formula & system & method & remark & result \\
\hline
β-Si3N4(0001) covered with NH2 (6.0 nm⁻²) and NH (6.0 nm⁻²) & band of the symmetric N-H stretch of weakly hydrogen-bonded NH2 bonded to Si (one mode per cell) at the reacting site after the step N-H* + Si(nPr)(OMe)3 → N-Si(nPr)(OMe)2* + MeOH, cell area 1.5 nm² & PBEsol & not checked against measurements; the product may have lower forms; rough, from few k-points & IR band intensity per simulation cell (sum over both field directions parallel to the surface) 70 km/mol \\
amorphous InGaZnO4 with 6.9 OH per nm² & band of the O-H stretch of OH bonded to Ga and In (one mode per cell) at the reacting site after the step O-HfCl3* + H2O → O-HfCl2(OH)* + HCl (earlier: HfCl4 binds at O-H and loses Cl as HCl), 1.2 nm² cell & r2SCAN+rVV10 & not checked against measurements; one small patch, and a learned potential made the glass; other bonds also changed, which the equation doesn't show; the product may have lower forms & IR intensity per cell with the field normal to the surface 20 km/mol \\
Q³ α-cristobalite SiO2(101) surface (4.9 SiOH nm⁻²) & band of the symmetric Si-O stretch of O bonded to two Si (mixed with the symmetric Si-O stretch of O bonded to C and Si; skeletal bend at Si bonded to four O; one mode per cell) at the reacting site after the step O-H* + Si(nPr)(OMe)3 → O-Si(OMe)3* + C3H8, cell area 1.6 nm² & PBEsol & not checked against measurements; the product may have lower forms & IR intensity per cell with the field normal to the surface 4.8 km/mol \\
H/Si(100)-(2×1) at 1 ML coverage (one H on each dimerized Si) & band of the umbrella of CH3 bonded to Al (2 modes per cell) at the reacting site after the step Si-H* + AlMe3 → Si-AlMe2* + CH4, cell area 1.2 nm² & r2SCAN+rVV10 & not checked against measurements; the product may have lower forms & IR intensity per cell with the field normal to the surface 7.1 km/mol \\
(0001)-oriented α-Al2O3 with a hydroxylated surface (15.3 bridging OH sites/nm²) & band of the bend of OH bonded to Hf (one mode per cell) at the reacting site after the step O-H* + O-Hf(OH)3* → (O)2Hf(OH)2* + H2O (earlier: HfCl4 binds at O-H and loses Cl as HCl, then H2O replaces the grafted group's Cl with OH, releasing HCl (three times)), cell area 1.4 nm² & PBEsol & not checked against measurements; the product may have lower forms; rough, from few k-points & IR band intensity per simulation cell (sum over both field directions parallel to the surface) 260 km/mol \\
bare Ru(0001) & band of the Ru-C stretch of C bonded to O and Ru (one mode per cell) at the reacting site after the step Ni(CO)4 → Ni(CO)3* + CO*, 1.0 nm² cell & rev-vdW-DF2 & not checked against measurements; the product may have lower forms & IR intensity per cell with the field normal to the surface 2.0 km/mol \\
Ir(111) (clean) & band of the antisymmetric C-H stretch of CH2 bonded to C and Zn (mixed with the antisymmetric C-H stretch of CH3 bonded to C; one mode per cell) at the reacting site after the step ZnEt2 → ZnEt* + Et*, cell area 1.0 nm² & r2SCAN+rVV10 & not checked against measurements; noisy force constants; the product may have lower forms & IR intensity per cell with the field normal to the surface 0.1 km/mol \\
Mo(110)-(2×1)-O with O in threefold hollows at half-monolayer coverage & band of the rock of CH3 bonded to N (the 2nd highest in wavenumber of 4 such; one mode per cell) at the reacting site after the step SiMe3(NMe2) → SiMe3* + NMe2*, cell area 1.1 nm² & rev-vdW-DF2 & not checked against measurements; the product may have lower forms & IR intensity per cell with the field normal to the surface 0.4 km/mol \\